First-principles data

Ba4Ta2O9 (P63/m) by M06-HF => theoretical widest gap in the density of states around E_F 11.48 eV, theoretical gap between the highest occupied and lowest unoccupied levels 11.48 eV
Hg7BiO8 (P1), middle pair by HSE06+D3(BJ) => theoretical widest gap in the density of states around E_F 1.346 eV, theoretical gap between the highest occupied and lowest unoccupied levels 1.346 eV
Al8As3Sb5 (Pm), neutral Al vacancy (site 4 of 6), 64-atom cell by optB86b-vdW (remark: doubtful) => total magnetic moment per cell 0.431 Bohr magnetons, largest local spin magnetic moment μ_spin 0.037 Bohr magnetons
Li4UO5 (I4/m), H substituting for O (next to 5 Li and 1 U), 1 in 20 by DFT (PBEsol) => cell parameter a 6.716 Å, cell parameter along the c axis 4.402 Å, ⟨d⟩ from the doped site to its 6 NNs 2.252 Å, per-atom volume change ΔV/V_0 0.741 %
S6TiZr2 (P-3m1), neutral Ti vacancy, 36-atom cell by B3PW91 (remark: doubtful) => total magnetic moment per cell 0.500 Bohr magnetons, largest local spin magnetic moment μ_spin 0.074 Bohr magnetons
Pt6SiY2(0001) (R-3m), 17.3 Å film by AM05 => work function 4.74 eV
BNbV(001) (I4/mmm), 19.5 Å film by DFT (PBEsol) => theoretical band-gap energy 0.00 eV
Zr3Ir2RhAl3 (P31m), neutral C interstitial, 27-atom cell, from the pure elements by DFT (PBEsol) => formation enthalpy 0.96 eV
CoNbGe2 (P4/nmm), (100) surface, 5.5 Å film by DFT-LDA (remark: doubtful: it includes the strain energy of another functional's geometry) => surface formation energy 2.22 J m-2
PV2 (Pnma), substitutional Mo on the vanadium site (13-fold site), 1 in 16 by r²SCAN+SOC (remark: doubtful: it includes the strain energy of another functional's geometry) => substitutional energy 0.71 eV
Pb2OF2 (P42/nmc), (100) surface, 8.2 Å film by DFT (PBEsol) => surface formation energy 0.31 J m-2
In2P2Sr (R-3m) by r²SCAN+D3(BJ)-ATM => theoretical band-gap energy 0.71 eV